Li2Pt5Si3(112) surface in Cmc21, #36
functional: r2SCAN
E_surf: 1.23 J/m^2

OsSi15C16(20-1) surface in Cm, #8
functional: r2SCAN
remark: may be polar
E_surf: 2.90 J/m^2

SbSeI (antimony selenoiodide) in Pnma, #62, (101) facet
functional: r2SCAN+rVV10
E_surf: 0.20 J/m^2

FeCo3Al2 in P4/mmm, (102) surface
functional: RPBE
E_surf: 2.17 J/m^2

TaNbSe(001) surface in P4/nmm, #129
functional: vdW-DF-cx
E_surf: 0.29 J/m^2

Cu7Ag(014) surface in Pmmm, #47
functional: r2SCAN
E_surf: 1.45 J/m^2

GaGeS3(2-1-11) surface in P-31m, #162
functional: r2SCAN+rVV10
E_surf: 0.39 J/m^2

Co3AgN in Pm-3m, (211) surface
functional: r2SCAN
E_surf: 1.89 J/m^2

Y4Ge3 in I-43d, (310) surface
functional: r2SCAN
E_surf: 1.34 J/m^2

PbInO2 in R-3m, (01-15) surface
functional: LDA
remark: perhaps lowered by a distortion
E_surf: 0.71 J/m^2

ZnGa2S4 (zinc thiogallate) in P-42m, #111, (101) facet
functional: r2SCAN+rVV10
E_surf: 0.75 J/m^2

U3Fe4Ge4(121) surface in Immm, #71
functional: r2SCAN
E_surf: 1.34 J/m^2

Bi2(SeO3)3 (bismuth selenite) in Pnma, #62, (001) facet
functional: r2SCAN
E_surf: 0.24 J/m^2

CaZn3O4(11-1) surface in Cm, #8
functional: r2SCAN
E_surf: 0.85 J/m^2

MgSn(BO3)2 in R-3, (2-1-16) surface
functional: r2SCAN
E_surf: 1.27 J/m^2

CuAu-ordered InAlAs2(100) surface in P-4m2, #115
functional: r2SCAN+rVV10
E_surf: 0.83 J/m^2